Simulation summary

When Mo_4 cluster supported on a MoTe<sub>2</sub> monolayer (lowest flat-lying form) is calculated with r2SCAN+rVV10 (remark: the program warned about an electronic state), the closest Mo···Mo contact within the cluster is 2.27 Å, the shortest bond length to surface Te is 2.74 Å, the net atomic charge summed over the cluster, Bader method is 0.63 e, the total Hirshfeld spin moment of the cluster is 0.2 μ_B and the cluster–support adhesion energy, E<sub>adh</sub> (gas-phase cluster fixed in the adsorbed geometry as reference, positive for binding) is 3.09 eV.

We ran GGA-PBEsol on a 6-atom Mo cluster on θ-TaN(0001) with a full layer of NH in the sites of the next N (lowest heaped or upright form) (remark: an idealized termination) and found that its closest Mo···Mo contact within the cluster is 2.28 Å, its shortest bond length to surface N is 2.03 Å, its net atomic charge summed over the cluster, Bader method is 1.96 e, its total Hirshfeld spin moment of the cluster is 0.0 μ_B and its cluster–support adhesion energy, E<sub>adh</sub> (gas-phase cluster fixed in the adsorbed geometry as reference, positive for binding) is 6.58 eV.

When Mo_2 cluster supported on a WS<sub>2</sub> monolayer (lowest flat-lying form) is calculated with r2SCAN+rVV10, the closest Mo···Mo contact within the cluster is 2.03 Å, the shortest bond length to surface S is 2.59 Å, the net atomic charge summed over the cluster, Bader method is 0.56 e, the total Hirshfeld spin moment of the cluster is 0.1 μ_B and the cluster–support adhesion energy, E<sub>adh</sub> (gas-phase cluster fixed in the adsorbed geometry as reference, positive for binding) is 1.23 eV.

When Mo_5 cluster on the clean TiN(100) surface (lowest flat-lying form) is calculated with r2SCAN+rVV10, the closest Mo···Mo contact within the cluster is 2.34 Å, the shortest bond length to surface N is 1.98 Å, the net atomic charge summed over the cluster, Bader method is 0.24 e, the total Hirshfeld spin moment of the cluster is 2.6 μ_B and the cluster–support adhesion energy, E<sub>adh</sub> (gas-phase cluster fixed in the adsorbed geometry as reference, positive for binding) is 11.09 eV.